First-principles data

wurtzite Zn0.67Mg0.33O with 8.33% of the anions replaced by Se, σ = 0, Zn32Mg16O44Se4 SQS (one configuration), homogeneous P reversal, wurtzite → h-BN-like → inverted wurtzite; r2SCAN+rVV10; mean distance moved by the anions relative to the cations 1.233 Å; path-averaged effective charge of an anion -1.98 e
ZrO2 (polar orthorhombic Pca2₁) doped with Zn on 3.12% of the cation sublattice and charge-balanced by vacancies on 1.56% of O sites, film orientation (111), biaxial strain 0%, one Zr31ZnO63 SQS, switching path: uniform, via tetragonal; r2SCAN+rVV10; mean distance moved by the anions relative to the cations 0.533 Å; path-averaged effective charge of an anion -1.97 e
polar orthorhombic (Pca21) HfO2 with Sc on 6.25% of the cation sites and compensating vacancies on 1.56% of the O sites, (001) film at +2% biaxial strain, one quasi-random Hf30Sc2O63 cell, uniform polarization reversal with the polar and spacer layers swapping roles; r2SCAN+rVV10; mean distance moved by the anions relative to the cations 0.500 Å; path-averaged effective charge of an anion -1.86 e
polar orthorhombic (Pca21) ZrO2, (011) film at -2% biaxial strain, uniform polarization reversal with oxygen crossing the cation planes, through Pbcm; r2SCAN+rVV10; mean distance moved by the anions relative to the cations 0.667 Å; path-averaged effective charge of an anion -2.00 e
Pca2₁ Hf0.5Zr0.5O2 with 3.12% La on cation sites and 1.56% F on anion sites, fully relaxed, one Zr16Hf15LaO63F SQS, uniform shift-across (SA) switching path through Pbcm, O passing through the cation planes; r2SCAN+rVV10; mean distance moved by the anions relative to the cations 0.705 Å; path-averaged effective charge of an anion -2.00 e
Li and Y co-doped wurtzite ZnO (8.33% and 8.33% of cation sites, respectively), σ = 0, Zn40Li4Y4O48 SQS (one configuration), homogeneous P reversal, wurtzite → h-BN-like → inverted wurtzite; r2SCAN+rVV10; mean distance moved by the anions relative to the cations 1.109 Å; path-averaged effective charge of an anion -2.00 e
Mg,Nb-codoped polar orthorhombic Hf0.5Zr0.5O2 (Pca2₁) with 6.25% Mg and 12.5% Nb on the cation sites, zero external stress, single Hf13Zr13Nb4Mg2O64 SQS cell, concerted ferroelectric switching via tetragonal geometry; r2SCAN+rVV10 (remark: the tetragonal structure is distorted); mean distance moved by the anions relative to the cations 0.555 Å; path-averaged effective charge of an anion -1.97 e
HfO2 (polar orthorhombic Pca2₁) doped with Er on 6.25% of the cation sublattice and charge-balanced by vacancies on 1.56% of O sites, +2% biaxially strained (111) film, disorder represented by a single Hf30Er2O63 SQS, concerted polarization flip, polar and spacer layers exchanging roles; r2SCAN+rVV10; mean distance moved by the anions relative to the cations 0.483 Å; path-averaged effective charge of an anion -1.93 e